First-principles data

With DD-PBE0 on HSE06 geometries, we obtain for Tc on Ga's site in beta-Ga2O3 (C2/m) (charge +3, spin 1/2, on the Ga site with 4 O at a mean 1.84 Å, about Cs symmetry, nucleus: Tc with 4 O at 1.73 to 1.76 Å, part of the defect and with the most spin) (remark: transition-metal guests' couplings missed their lab check; the orbital term is left out, and may be large) a ⁹⁹Tc dipolar hyperfine constant b (A∥ = a + 2b) of 113 MHz.